{"formula": "ordered Al0.25In0.75N", "sg": "Amm2", "xc": "r2SCAN meta-GGA", "mass density [g/cm³]": 5.997, "mean nearest-neighbour distance [Å]": 2.018, "unit-cell parameter a [Å]": 3.419, "cell length b [Å]": 8.508, "length of lattice vector c [Å]": 8.139, "mean Al–neighbor distance (4 nearest neighbors) [Å]": 1.940}
{"formula": "Cu4GaP10", "sg": "R3m", "case": "neutral vacancy on the Cu sublattice (V_Cu) (6-fold site), 30-atom cell, chemical potentials of the pure elements", "xc": "HSE06 hybrid DFT", "remark": "doubtful: it includes the strain energy of another functional's geometry", "formation enthalpy [eV]": 1.94}
{"formula": "ordered Ta2.5Nb0.5Te4", "sg": "Pm", "xc": "PET-OMat-S (machine-learned potential)", "K0 [GPa]": 61}
{"formula": "HgZn2S2Te", "sg": "P3m1", "case": "P substituting for S (next to 1 Hg and 3 Zn), 1 in 8", "xc": "HSE06 hybrid DFT", "calculated widest DOS gap near the Fermi level EF [eV]": 0.965, "calculated ε(lowest unoccupied) − ε(highest occupied) [eV]": 0.000}
{"formula": "Sc4S5Se", "sg": "C2/m", "xc": "GGA-PBEsol", "frequency of the lowest Γ-point optical mode (negative values denote imaginary frequencies) [cm⁻¹]": 84.92}
{"formula": "Zr2CrN3", "sg": "Immm", "xc": "HSE06 hybrid DFT", "DOS within ~0.2 eV of EF [states/eV per atom]": 0.210, "degree of spin polarisation around EF [%]": -0.19, "maximum local spin moment [Bohr magnetons]": 2.856}
{"formula": "SrCaS2O8", "sg": "P-3m1", "case": "F substituting for O (1-fold site), 1 in 24", "xc": "r²SCAN+D3(BJ)-ATM", "energy of substitution [eV]": 1.42}
{"formula": "Zr3Ta2C5(100) surface", "sg": "C2/m", "case": "t_film = 4.7 Å", "xc": "r2SCAN meta-GGA", "DOS within ~0.2 eV of EF [states/eV per atom]": 0.891}
{"formula": "MAX-phase Ti2GaN", "case": "Co on the Ga site (Co_Ga), sublattice concentration 1/8", "xc": "HSE06 hybrid DFT", "energy of substitution [eV]": 2.13}
{"formula": "titanium disulfide", "sg": "I41/amd", "case": "Ga on the Ti site (Ga_Ti), sublattice concentration 1/8", "xc": "LAK", "remark": "doubtful: it includes the strain energy of another functional's geometry", "energy of substitution [eV]": 3.81}
{"formula": "ZrIr(001) surface", "sg": "Cmcm", "case": "t_film = 6.5 Å", "xc": "DFT-LDA", "remark": "doubtful: it includes the strain energy of another functional's geometry", "surface energy [J/m2]": 2.61}
{"formula": "AuSn2Sb(10-10) surface", "sg": "R-3m", "case": "t_film = 7.3 Å", "xc": "optB86b-vdW", "remark": "doubtful", "DOS within ~0.2 eV of EF [states/eV per atom]": 0.333}
{"formula": "L12 UPb3(111) surface", "case": "t_film = 10.9 Å", "xc": "DFT-LDA", "remark": "not the ground state", "DOS within ~0.2 eV of EF [states/eV per atom]": 2.642, "degree of spin polarisation around EF [%]": 79.20, "maximum local spin moment [Bohr magnetons]": 2.389}
{"formula": "ordered Sr0.5Ca0.5RhGe", "sg": "P4mm", "xc": "HSE06 hybrid DFT", "DOS within ~0.4 eV of EF [states/eV per atom]": 0.418, "Hill-averaged shear modulus GH [GPa]": 33.04, "E_VRH [GPa]": 78.25, "C11 [GPa]": 146.3, "C12 [GPa]": 48.88, "C13 [GPa]": 30.23}
{"formula": "In3Sn", "sg": "P4/mmm", "case": "neutral In vacancy (site 1 of 2), 32-atom cell", "xc": "r2SCAN meta-GGA", "mean radial displacement of the defect's first coordination shell (positive outward) [Å]": -0.092, "displacement d_max of the most displaced host atom [Å]": 0.127}
{"formula": "BaBi2F12", "sg": "P-1", "case": "Cl on the F site (Cl_F) (site 4 of 6), sublattice concentration 1/24", "xc": "rVV10", "energy of substitution [eV]": 1.60}
{"formula": "GeCu2O4", "sg": "Fddd", "case": "Ta substituting for Ge, 1 in 4", "xc": "r2SCAN meta-GGA", "remark": "not the ground state", "energy of substitution [eV]": -3.76}
{"formula": "CdPbAs2", "sg": "I-42d", "case": "neutral As-on-Cd antisite (As_Cd), 32-atom supercell", "xc": "GGA-PBEsol", "calculated ε(lowest unoccupied) − ε(highest occupied) [eV]": 0.000}
{"formula": "BaPbCl4", "sg": "P4/mmm", "xc": "r2SCAN meta-GGA", "calculated widest DOS gap near the Fermi level EF [eV]": 3.701, "calculated ε(lowest unoccupied) − ε(highest occupied) [eV]": 3.701}
{"formula": "ZrSn2S4Se2", "sg": "C2/m", "case": "sheet, 2 layers", "xc": "rVV10", "ionization potential [eV]": 6.42}
{"formula": "ordered HfPtSe2.5Te1.5", "sg": "Pm", "case": "neutral F interstitial (F_i), 24-atom supercell", "xc": "r²SCAN+D3(BJ)+SOC", "DOS within ~0.4 eV of EF [states/eV per atom]": 0.198}
{"formula": "Bi2SOTe", "sg": "I-4m2", "xc": "PBEsol+D3(BJ)", "remark": "doubtful: it includes the strain energy of another functional's geometry", "mixing energy relative to Bi2O2Te and Bi2S2Te in the I4/mmm structure [meV per atom]": 198.1}
{"formula": "Cu4Ge", "sg": "P4/nbm", "xc": "HSE06 hybrid DFT", "formation energy from the elements [eV per atom]": 0.13}
{"formula": "Fe4Co6Ni5Pd", "sg": "P1", "xc": "MACE-MPA-0 (machine-learned potential)", "θD from elastic constants [K]": 443.6}
{"formula": "NaMnBi", "sg": "P4/nmm", "xc": "r2SCAN meta-GGA", "maximum local spin moment [Bohr magnetons]": 4.376, "experiment": "ordered moment 4.58 μB (PbFCl type, for Mn, extrapolated to 0 K)"}
{"formula": "LaAgAl4Ge2(10-10) surface", "sg": "R-3m", "case": "t_film = 3.7 Å", "xc": "HISS", "WF [eV]": 4.31}
{"formula": "ordered Hf0.5Zr0.5S0.75Se1.25", "sg": "P1", "case": "neutral vacancy on the Zr sublattice (V_Zr) (next to 4 S and 2 Se), 24-atom supercell", "xc": "TASK", "remark": "doubtful: the cell, or its vacuum, may be too small for this result", "calculated widest DOS gap near the Fermi level EF [eV]": 1.201, "calculated ε(lowest unoccupied) − ε(highest occupied) [eV]": 1.201}
{"formula": "Ru2IrCo4", "sg": "R3m", "xc": "r2SCAN meta-GGA", "remark": "doubtful", "average volume per atom [Å3/atom]": 12.5}
{"formula": "Hf6InN", "sg": "R-3", "case": "(11-20) surface, 12.6 Å film", "xc": "HSE06 hybrid DFT", "WF [eV]": 3.64}
{"formula": "TaSnS2Se2", "sg": "P-3m1", "case": "neutral Sn-on-Ta antisite (Sn_Ta), 24-atom supercell", "xc": "rev-vdW-DF2", "DOS within ~0.4 eV of EF [states/eV per atom]": 0.274}
{"formula": "Mg4ZrNb3N8", "sg": "R-3m", "xc": "r2SCAN meta-GGA", "unit-cell parameter a [Å]": 6.185, "length of lattice vector c [Å]": 15.45}
{"formula": "Na2PtS2(010) surface", "sg": "Immm", "case": "t_film = 13.2 Å", "xc": "rev-vdW-DF2", "calculated E_gap [eV]": 0.50}